First-principles data

r2SCAN predicts that Hf2PdSb3 (space group P-4m2) has a wavelength (dip in reflectance) of 420 nm and a reflectance (dip in reflectance) of 41 %.
r2SCAN gives Zr5Ru4Rh (space group P4/mmm) a wavelength (dip in reflectance) of 440 nm and a reflectance (dip in reflectance) of 46 %.
r2SCAN predicts that Mg2NiSi2 (space group C2/m) has a wavelength (dip in reflectance) of 580 nm and a reflectance (dip in reflectance) of 43 %.
r2SCAN predicts that Mg6InGa2 (space group Immm) has a wavelength (dip in reflectance) of 630 nm and a reflectance (dip in reflectance) of 75 %.
r2SCAN+U gives CrRhO4 (space group I41md) a wavelength (dip in reflectance) of 580 nm and a reflectance (dip in reflectance) of 17 %.
r2SCAN gives HfZrPdAu (space group P4mm) a wavelength (dip in reflectance) of 620 nm and a reflectance (dip in reflectance) of 44 %.
r2SCAN predicts that YMg4Ag5 (space group P4/mmm) has a wavelength (dip in reflectance) of 570 nm and a reflectance (dip in reflectance) of 60 %.
r2SCAN gives CaLaRh2Al (space group Imm2) a wavelength (dip in reflectance) of 540 nm and a reflectance (dip in reflectance) of 46 %.
r2SCAN predicts that Sc3MgHf2 (space group P4/mmm) has a wavelength (dip in reflectance) of 420 nm and a reflectance (dip in reflectance) of 44 %.
r2SCAN gives Ba3MgZn2 (space group P4/mmm) a wavelength (dip in reflectance) of 670 nm and a reflectance (dip in reflectance) of 51 %.
r2SCAN gives Ca5Pd2Sb (space group I4/mcm) a wavelength (dip in reflectance) of 470 nm and a reflectance (dip in reflectance) of 36 %.
r2SCAN+rVV10 predicts that Ba2AgAu3Sb4 (space group P-4m2) has a wavelength (dip in reflectance) of 740 nm and a reflectance (dip in reflectance) of 41 %.